amorphous phase of Hf2Si2O5N2, reaction Hf-N + H2 → Hf-H + H-N of one molecule with one Hf-N bond, at one 2.41 Å bond picked as typical, with the attacked Hf bonded to 5 O and 3 N, and the leaving N to 2 Si and 2 Hf at angles of 90°, 97° and 129° to the bond, before the molecule comes by r²SCAN+rVV10 (remark: a learned potential made the glass) => net atomic charge on the attacked Hf (Bader) 2.56 e, QTAIM charge of the leaving N atom -2.16 e